DFT results

* Al2 Ca2 Mg1 Tl4 (C2/m, monoclinic): WC (remark: doubtful: the cell and its end members may not have kept one structure) mixing enthalpy with respect to C2/m Ca<sub>3</sub>Tl<sub>4</sub>Al<sub>2</sub> and C2/m Mg<sub>3</sub>Tl<sub>4</sub>Al<sub>2</sub> -11.45 meV per atom